tetragonal AlNiPt₂ (P4/mmm); PET-OMat-S (machine-learned potential) (remark: doubtful: the cell and its end members may not have kept one structure); mixing energy relative to NiPt and AlPt in the P4/mmm structure -158.9 meV per atom
tetragonal AlNi₃Pt₄ (I4/mmm); HSEsol (remark: doubtful: the cell and its end members may not have kept one structure); mixing energy relative to NiPt and AlPt in the P4/mmm structure -85.61 meV per atom
Al3NiPt4 (I4/mmm); LDA (remark: doubtful: it includes the strain energy of another functional's geometry); mixing energy relative to NiPt and AlPt in the P4/mmm structure -121.3 meV per atom